Simulation summary

- WPd5Cu4 in P4/mmm, (101) surface, 11.0 Å film: r2SCAN surface energy σ 1.9 J/m^2
- MoMnGaC in P63mc, B substituting for C, 1 in 8: HSE06 net μ<sub>spin</sub> per cell 21.17 μB, maximum local spin moment 3.235 μB
- tetragonal ordered Cs<sub>0.5</sub>Rb<sub>0.5</sub>K<sub>2</sub>OCl in #83: r2SCAN-L atomic volume 28 Å3/atom
- monoclinic CsTlTeSe<sub>2</sub> (010) surface in #12, 5.4 Å film: HSE06 VBM depth below vacuum 4.4 eV
- monoclinic CuIrS<sub>2</sub> in #11: r2SCAN cell parameter a 6.199 Å, lattice parameter b 3.582 Å, lattice constant c 6.909 Å
- YRh2Sn in P4/mmm, neutral Y-on-Sn antisite, 32-atom cell, from the pure elements: PET-OMat-S (machine-learned potential) energy of formation -0.2 eV
- tetragonal Hf<sub>5</sub>VRu<sub>4</sub> in #123: PBEsol (remark: not the ground state; doubtful; without LO-TO splitting) highest optical phonon frequency at Γ 247 cm⁻¹
- tetragonal AgZnAsO<sub>4</sub> (100) surface in #82, 12.4 Å film: PBEsol VBM depth below vacuum 6.6 eV
- rhombohedral Ti<sub>4</sub>CrCN<sub>4</sub> in #160, neutral carbon self-interstitial, 40-atom cell, from the pure elements: r2SCAN+rVV10 (remark: doubtful: it includes the strain energy of another functional's geometry) energy of formation 5.5 eV
- monoclinic TaNb<sub>5</sub>As<sub>2</sub>P<sub>4</sub> in #8, neutral oxygen interstitial, 36-atom cell, from the pure elements: PBEsol energy of formation -1.6 eV
- tetragonal Cu₂HgSnTe₄ in I4̄2m, #121, Pd dopant on a Sn site, 1 in 4: r2SCAN+rVV10 calculated energy gap between occupied and unoccupied states 0.000 eV
- trigonal Y<sub>2</sub>ScN<sub>3</sub> in #164: r2SCAN+SOC harmonic mean of the directional hole effective masses 0.392 mₑ
- tetragonal CeMo<sub>2</sub>CSi<sub>2</sub> in #123, substitutional arsenic impurity at the silicon site, 1 in 8: HSEsol density of electronic states g(E) within roughly 0.4 eV on either side of the Fermi level 0.575 states/eV per atom
- La5CSe4 in I4: r2SCAN+SOC density of electronic states g(E) within roughly 0.4 eV on either side of the Fermi level 0.459 states/eV per atom
- cubic PtCu<sub>3</sub> in #221, substitutional calcium impurity at the platinum site, 1 in 8: PBEsol cell parameter a 3.695 Å, mean distance between the dopant and its 12 nearest neighbours 2.688 Å, change in cell volume per atom 2.349 %
- orthorhombic Hf<sub>2</sub>WPt in #65: PBEsol atomic volume 18 Å3/atom
- tetragonal UNiB<sub>4</sub> in #139, substitutional phosphorus impurity at the boron site (3-fold site), 1 in 32: LDA density of electronic states g(E) within roughly 0.4 eV on either side of the Fermi level 0.987 states/eV per atom, spin polarization near E<sub>F</sub> 21.85 %, net μ<sub>spin</sub> per cell 6.729 μB, maximum local spin moment 0.812 μB
- rhombohedral Nb<sub>7</sub>Ir<sub>6</sub> (10-11) surface in #166, 8.9 Å film: PBEsol surface energy σ 2.9 J/m^2
- VFe5S8 in Pm: PET-OMat-S (machine-learned potential) ΔE<sub>f</sub> -0.4 eV/atom
- cubic Cs<sub>2</sub>KRhCl<sub>6</sub> (110) surface in #225, 7.4 Å film: PBEsol VBM depth below vacuum 5.2 eV
- orthorhombic ordered ZnSn<sub>0.5</sub>Si<sub>0.5</sub>N<sub>2</sub> in #31: HSE06 calculated widest DOS gap near the Fermi level E<sub>F</sub> 2.579 eV, calculated energy gap between occupied and unoccupied states 2.579 eV
- Sn4Zn4Te7Se in Cm: rev-vdW-DF2 average bond length from Se to its 4 closest atoms 2.975 Å, average bond length from Te to its 4 closest atoms 2.889 Å
- hexagonal perovskite barium nickel trioxide, substitutional lead impurity at the nickel site, 1 in 6: RS-DDH calculated widest DOS gap near the Fermi level E<sub>F</sub> 3.487 eV, calculated energy gap between occupied and unoccupied states 3.487 eV
- cubic CaAg<sub>2</sub>In (110) surface in #225, 7.3 Å film: r2SCAN (remark: doubtful) density of electronic states g(E) within roughly 0.2 eV on either side of the Fermi level 0.409 states/eV per atom